First-principles data

Calculations on Al3B3N5P (P3m1) with rev-vdW-DF2 yield a cell volume per atom of 9.5 Å³/atom. Calculations on scheelite WSrO₄ (at 4 GPa) with HSE06 hybrid DFT yield a theoretical minimum direct energy gap of 5.846 eV.